Computed values

r²SCAN predicts that a-InGaZnO₄ with interstitial O (charge -2, as an oxide ion, with O bonded to Ga at 1.81 Å, Ga at 1.93 Å, In at 2.15 Å) (remark: a learned potential made the glass) has a highest local vibrational mode frequency of the defect (harmonic, frozen host) of 690 cm^-1 and an atoms-in-molecules (AIM) charge on that oxygen atom of -1.26 e.